Simulation summary

Q: What does r2SCAN+rVV10 give for a C atom (bonded to 2 H, C and Ga, and to Hf of the surface) of intact adsorbed GaEt3 on bare monoclinic HfO2(-111) (coverage 0.76 per nm²)?
A: The minimum bond distance r$_{min}$(C–H) is 1.10 Å, the length of the longest carbon–hydrogen bond is 1.11 Å, the bonded C–C distance is 1.53 Å, the r(C-Ga) is 2.08 Å, the interatomic distance of the C-Hf bond (adsorbate to substrate) is 2.78 Å and the perpendicular height above the outermost heavy atom of the adsorbate-free substrate is 1.8 Å.

Task: estimate the optB88-vdW//rev-vdW-DF2 result for the reaction C2H2* → CHC* + H* on N/Ti-terminated TiN(100) (remark: the same calculation in rev-vdW-DF2 missed its lab check).
Answer: activation energy (E$_a$) relative to the adsorbed reactant state 1.04 eV and E$_{TS}$ relative to the gas-phase reactant 0.37 eV

Q: What does r2SCAN give for palladium impurity at the CSL Σ3 (112)[1-10] symmetric tilt boundary in face-centred cubic copper (most energetically favourable site, 1 impurity atom per 0.63 nm²)?
A: The nearest Cu neighbour distance from the Pd solute is 2.51 Å, the Bader charge of the palladium solute is -0.37 e and the atomic volume of the Pd solute (Voronoi) is 12.7 Å^3.

Q: What does HSE06 give for substitutional W in c-silicon (charge 0, spin 1, about Td symmetry, nucleus: Si with 4 Si at 2.36 Å, 4.53 Å from the atom with the most spin, mean of 12 alike) (remark: the isotropic part lacks core polarization)?
A: The isotropic hyperfine interaction with the ²⁹Si nucleus is 0.94 MHz and the anisotropic HF interaction constant b for ²⁹Si (defined by A∥ = a + 2b) is -0.16 MHz.

Task: estimate the HSE06-D3(BJ)//r2SCAN+rVV10 result for the reaction Hf(HCOO)3* + F* → Hf vacancy + HfF(HCOO)3(g) at a top Hf atom (originally bonded to 6 F) on amorphous form of HfF$_4$ (surface area of 1.39 nm² per cell) (remark: not checked against measurements; one site of one small amorphous model).
Answer: E$_{des}$ of the etch product 3.70 eV

Q: What does HSE06 on r2SCAN+rVV10 geometries give for α-PbO$_2$-structured TiO$_2$ with 2 Bi replacing Ti and 1 vacant O site for every 8 formula units (minimum-energy configuration among those examined, at zero applied stress) (remark: the same calculation in r2SCAN+rVV10 missed its lab check; the α-PbO2-type cell is probably only metastable; the α-PbO2-type cell is partly reconstructed; these methods wrongly put other TiO2 phases below rutile; the α-PbO2-type cell's phonons weren't tested)?
A: The relative phase energy E − E(rutile) is -88.4 meV per formula unit.

Task: estimate the r2SCAN-D4//ωB97X-D3(BJ) result for gaseous RuO2(OH)⁺ (singlet, cation of: hydroxodioxoruthenium).
Answer: singlet–triplet electronic energy gap (E$_T$ − E$_S$) 0.06 eV

Task: estimate the PBEsol result for Mg in an interstitial position in bixbyite yttrium oxide (in the lowest-energy configuration along its migration path) (remark: a rival form or path lies close; not checked against measurements).
Answer: charge-state +2 relaxation volume, Fermi level pinned to the valence band edge 10.5 Å^3 and V$_{rel}$ (q = +2, E$_F$ = CBM) 18.7 Å^3

Task: estimate the r2SCAN result for an O atom (bonded to 1 In, 1 Ga and 2 Zn; 2.01 Å from the defect) at interstitial H (charge +1; as a hydroxyl; nearest metals Zn at 2.4 Å, Zn at 2.5 Å, In at 2.6 Å, Ga at 2.6 Å and In at 2.7 Å) in a-In–Ga–Zn–O with cation ratio In:Ga:Zn = 1:3:2 (remark: such values missed their lab check; a learned potential made the glass).
Answer: nuclear quadrupole coupling constant C_Q of ¹⁷O 2.60 MHz and EFG asymmetry parameter η 0.32

Task: estimate the r2SCAN+rVV10 result for the etch step *GaCl + *N + HF(g) + H2O(g) → *GaCl-F + *N-H + H2O(g) (HF splitting its H-F bond over GaCl and N, with H2O as the proton's relay) on GaN(0001), with three Cl for every four top Ga atoms (N site with initial N–Ga bond lengths of 1.93, 1.94, 1.95 and 1.98 Å, cell area 1.05 nm²) (remark: other bonds change too; the polar slab has an unscreened field).
Answer: ZPE correction to the co-adsorption energy of the two molecules in the pre-reaction state 0.17 eV

Q: What does r2SCAN give for an O atom (bonded to 3 Ga at 1.84 to 2.01 Å) in amorphous-phase Ga$_2$O$_3$ (quenched sample no. 4, free of defects) (remark: such values missed their lab check; a learned potential made the glass)?
A: The nuclear quadrupole coupling constant C_Q of ¹⁷O is 5.79 MHz and the EFG asymmetry parameter η is 0.59.

Q: What does transition-state theory on HSE06-D3(BJ)//r2SCAN+rVV10 give for the reaction O-H* + HfCpCl3 → O-HfCl3* + CpH (HfCpCl3 = trichloro(cyclopentadienyl)hafnium) on a-MoO$_3$ with 4.1 OH/nm² (Mo native oxide model) (A = 1.46 nm², P = 10 Pa) (remark: r2SCAN+rVV10 missed its lab check on sticking probabilities; one patch of a glass that a learned potential made; with estimated vibrations)?
A: The log10 of the site-normalised net rate (s⁻¹) at 150 °C, parallel reactions not considered is -8.0, the log10 of the site-normalised net rate (s⁻¹) at 250 °C, parallel reactions not considered is -6.8, the log10 of the site-normalised net rate (s⁻¹) at 350 °C, parallel reactions not considered is -6.0 and the log10 of the site-normalised net rate (s⁻¹) at 450 °C, parallel reactions not considered is -5.4.

Q: What does LAK on r2SCAN geometries give for an O atom (bonded to 2 In, 1 Ga and 1 Zn; 3.27 Å from the defect) at interstitial H (charge -1; as a hydroxyl; nearest metals Ga at 2.6 Å, Ga at 2.6 Å, Zn at 3.1 Å, Zn at 3.1 Å and Zn at 3.2 Å) in amorphous InGaZnO4 (cooled at 3 K/ps) (remark: such values missed their lab check; a learned potential made the glass; metals trap two of the electrons, and in HSE06 such forms are almost never as stable as charge +1; includes a lasting rearrangement of the glass)?
A: The nuclear quadrupole coupling constant C_Q of ¹⁷O is 3.63 MHz.

Task: estimate the r2SCAN+rVV10 result for the reaction [C4H10O2Si]H* + Ru(EtCp)2 → [C4H10O2Si]Ru(EtCp)* + EtCpH (Ru(EtCp)2 = bis(ethylcyclopentadienyl)ruthenium) at a full inhibitor layer of butyltrihydroxysilane (bound by Si(nBu)(OH)3 + H* → SiC4H11O2* + H2O; 2.8 per nm²), less one molecule per cell, on amorphous SiO2 with 4.1 OH per nm² (1.45 nm² cell) (remark: not checked against measurements; one patch of a glass that a learned potential made; the separated products may be too high; the slab has a lower form).
Answer: net reaction energy with reactants and products at infinite separation 1.80 eV

Task: estimate the r2SCAN molecular dynamics result for one impact of a neutral 25 eV Ar atom on clean Si$_{0.5}$Ge$_{0.5}$(100) with the p(2×2) buckled-dimer reconstruction (incident along the normal, aimed at a point 0.1 Å from the highest atom, which is Ge, on a line that passes 0.09 Å from Ge at the top and 1.84 Å from Ge 1.7 Å below the top, slab at 0 K, depths below the host's highest atom, negative above it) (remark: one trajectory, not a mean).
Answer: ΔE$_{pot}$ at 1.2 fs 0.00 eV, ΔE$_{pot}$ at 7.1 fs 0.13 eV, ΔE$_{pot}$ at 13.1 fs 0.92 eV, ΔE$_{pot}$ at 19.2 fs 4.35 eV, ΔE$_{pot}$ at 26.6 fs 15.82 eV and ΔE$_{pot}$ at 31.3 fs 8.26 eV

Q: What does ωB97M-V//ωB97X-D3(BJ) give for the gas-phase electron-impact dissociative ionization InOBr + e⁻ → Br⁺ + InO + 2e⁻ (remark: not checked against measurements)?
A: The 0 K thermochemical threshold energy is 14.25 eV.

Task: estimate the r2SCAN on r2SCAN+rVV10 geometries result for a Cl atom (no bond to the surface; accepting an H bond from N, accepting 2 H bonds from O) of reacted HCl (split into Cl (with no bond to the surface) and H (on O)) on AlN(10-10), with one OH on each top Al and one H on each top N (coverage 1.08 per nm²) (remark: the surface is metastable, as it has a lower form; other products may be lower).
Answer: ground-state Bader charge of Cl -0.73 e, Bader charge of Cl with the core hole (hole charge included) 0.05 e and Bader electrons gained by the adsorbate upon core-hole creation (overestimates the charge transfer) 0.21

Task: estimate the r2SCAN result for Nb$_5$Ga$_{13}$ (Cmmm, No. 65) (relaxed using the r2SCAN functional, c the shortest axis and b the longest).
Answer: product of bulk resistivity and electron mean free path for current along a, with constant mean free path 26.6 ×10⁻¹⁶ Ω m², ρλ along the b axis at constant λ 45.6 ×10⁻¹⁶ Ω m², c-axis ρ₀λ figure of merit in the constant-mean-free-path approximation 21.0 ×10⁻¹⁶ Ω m² and constant-mean-free-path ρλ (harmonic mean over the three principal axes) 28.0 ×10⁻¹⁶ Ω m²

Task: estimate the binary-encounter-Bethe (BEB) theory on Hartree-Fock orbitals with an ωB97M-V threshold result for gaseous WOBr4 (name: tetrabromooxotungsten) (remark: not checked against measurements; Hartree-Fock's electronic state may differ from DFT's).
Answer: electron-impact total ionization cross section (TICS) at 100 eV 18.7 Å², electron-impact total ionization cross section (TICS) at 200 eV 14.4 Å², electron-impact total ionization cross section (TICS) at 500 eV 8.33 Å² and electron-impact total ionization cross section (TICS) at 1000 eV 5.02 Å²

Task: estimate the HSE06 result for a vacancy of O next to a vacancy of O in HfZrO4 (Pc) (polar orthorhombic phase, Hf and Zr in alternate (001) planes, charge +1, spin 1/2, on the O site with 1 Hf and 2 Zr at a mean 2.11 Å and the O site with 2 Hf and 2 Zr at a mean 2.19 Å, about C1 symmetry, nucleus: Zr with 5 O at 2.03 to 2.29 Å, 3.93 Å from the atom with the most spin) (remark: the isotropic part is numerically unsure by about 3 MHz; the isotropic part lacks core polarization).
Answer: a$_{iso}$(⁹¹Zr) -21.5 MHz

Task: estimate the PBE0-D3(BJ) result for gaseous PbCl4.
Answer: Pb-Cl bond length (central atom to ligand) 2.374 Å, IAO net atomic charge on the central lead atom 1.20 e and QTAIM charge on the central Pb 1.72 e

Task: estimate the r2SCAN result for aluminum at the coincidence-lattice interface of rhodium (111) with the nitrogen-terminated (111) face of TiN (on the highest-compression Rh site, 1 solute per 1.00 nm², 16:13 surface-cell ratio, 13.9° in-plane rotation, TiN under -0.4% and -0.4% strain) (remark: not checked against measurements; an idealized interface, with no sites tried inside the TiN).
Answer: solute segregation energy, referenced to a substitutional site in bulk Rh (negative values favour segregation) -0.19 eV

Q: What does HSE06 on r2SCAN geometries give for a Zn atom (bonded to 4 O; 3.57 Å from the defect) at an O vacancy (charge 0; the missing O was bonded to 2 In and 2 Zn; nearest metals Zn at 1.8 Å, In at 1.9 Å, Zn at 2.2 Å, In at 2.5 Å and In at 2.9 Å) in a-In–Ga–Zn–O with cation ratio In:Ga:Zn = 2:1:2 (remark: such values missed their lab check; a learned potential made the glass; it may ionize in a larger cell)?
A: The ⁶⁷Zn NQCC (C_Q) is 26.5 MHz.

Q: What does transition-state theory on optB88-vdW//r2SCAN+rVV10 give for methoxo(methyl)bis(methylcyclopentadienyl)hafnium adsorbed on a full inhibitor layer of bis(dimethylamino)dimethylsilane (bound by SiMe2(NMe2)2 → SiC4H12N* + C2H6N*; 1.3 per nm²), less one molecule per cell, on W(110) (clean surface) (A = 1.48 nm² per cell) (remark: not checked against measurements; with estimated vibrations)?
A: The Arrhenius activation energy E$_a$,des for desorption of the intact molecule, T = 250 °C is 1.60 eV, the log10 of the first-order rate constant for molecular desorption in s⁻¹ at 150 °C is 3.0, the log10 of the first-order rate constant for molecular desorption in s⁻¹ at 250 °C is 6.7 and the log10 of the first-order rate constant for molecular desorption in s⁻¹ at 350 °C is 9.1.